r²SCAN predicts that tetragonal BaCa2YPd (space group P4/mmm) has an imaginary part of the interband dielectric function at 0.5 eV of 55, an imaginary part of the interband dielectric function at 0.75 eV of 42, an imaginary part of the interband dielectric function at 1 eV of 32, an imaginary part of the interband dielectric function at 1.25 eV of 19, an imaginary part of the interband dielectric function at 1.5 eV of 16 and an imaginary part of the interband dielectric function at 2 eV of 11.
r²SCAN gives hexagonal VPtSi (space group P6_3/mmc) a net magnetization of 0.00 Bohr magnetons per atom.
r²SCAN gives triclinic ZnS2O7 (space group P-1) an elastic stiffness C11 of 88.6 GPa, an elastic stiffness C12 of 23.7 GPa, an elastic stiffness C13 of 23.7 GPa, an elastic stiffness C22 of 62.9 GPa, an elastic stiffness C23 of 26.8 GPa and an elastic stiffness C33 of 58.3 GPa.
r2SCAN+rVV10 predicts that monoclinic Cu3Ga3Te4Se2 (space group Cc) has a ratio of bulk modulus to shear modulus of 2.12, a longitudinal speed of sound of 4.13 km/s, a shear sound velocity of 2.22 km/s, an average acoustic velocity of 2.48 km/s, a Debye temperature of 253 K and a glass limit of κ_lat of 0.56 W m⁻¹ K⁻¹.
r²SCAN gives trigonal CuZnSe2 (space group P3m1) a reflectivity at 450 nm of 12 %, a reflectivity at 550 nm of 6 %, a reflectivity at 633 nm of 6 % and a reflectivity at 650 nm of 11 %.
HSE gives LaMgNiFeO6 (space group Pc) a max. abs. magnetic moment per Fe atom (within atomic spheres) of 3.09 μ_B and a max. abs. magnetic moment per Ni atom (within atomic spheres) of 1.52 μ_B.
r2SCAN + spin-orbit coupling gives trigonal CaZrIrO6 (space group P-31c) a magnetocrystalline anisotropy constant of 7.18 MJ/m³ and a magnetocrystalline anisotropy energy of 5.4 meV per magnetic atom.
r2SCAN+U gives RbW3Cl9 (space group P-3) a shear modulus G of 7.5 GPa, a Young's modulus (Y) of 17.4 GPa, a Poisson's ratio (μ) of 0.16, a ρ of 4.67 g/cm^3, a bulk modulus B of 8.5 GPa and a universal anisotropy index (5G_V/GR + KV/KR − 6) of 0.63.
r²SCAN predicts that ScRhAl (space group P-62m) has a Fermi-level density of states of 0.60 per eV per atom.
r2SCAN+rVV10 gives monoclinic Cs4PuCl7 (space group C2/m) a net magnetization of 0.12 T.
r2SCAN+rVV10 gives InTi3Se6 (space group P-3m1) a Drude plasma energy ħΩ_p of 2.53 eV, a r.m.s. Fermi speed of 3.86 ×10⁵ m/s, a ρ0λ product of 32.3 ×10⁻¹⁶ Ω m², an ωp,min of 0.63 eV, a largest principal value of ωp of 3.06 eV and a ρλ product along the best axis of 22.2 ×10⁻¹⁶ Ω m².
r²SCAN predicts that rhombohedral CeBiSe2F2 (space group R-3m) has a conduction-band effective mass parallel to the ab plane of 0.49 m0 and a me* along c of 5.6 m0.